| crystal | space group | case | theory | result |
|---|---|---|---|---|
| TaVPd6 | P4/mmm | Nb substituting for Ta, 1 in 4 | r2SCAN | DOS within ~0.4 eV of EF 0.409 states/eV per atom; net spin magnetic moment per cell 9.144 μ_B; highest spin magnetic moment among all atomic sites 2.255 μ_B |
| CaSb2F12 | P-1 | - | LDA | computed bandgap energy 4.19 eV |
| Y5InSe4 | I4/m | neutral Y interstitial, 30-atom cell, from the pure elements | PBEsol | formation energy E_f 4.50 eV |
| YbCs2BrCl3 | Immm | - | LAK | V/N 36.8 Å³ per atom |